DFT results

DFT-PBE predicts that TaMoN2 [Imm2] has a crystallographic density D_x of 11.97 g/cc, an average nearest-neighbour interatomic distance of 2.190 Å, a unit cell dimension a of 2.933 Å, a b-axis lattice constant of 5.731 Å, a lattice constant c of 5.035 Å and an average distance from the Mo site to its 6 nearest neighbors of 2.217 Å. DFT-PBE predicts that PtTiSi [F-43m, cubic] has a crystallographic density D_x of 8.784 g/cc, an average nearest-neighbour interatomic distance of 2.553 Å, a unit cell dimension a of 5.896 Å and an average distance from the Si site to its 4 nearest neighbors of 2.553 Å.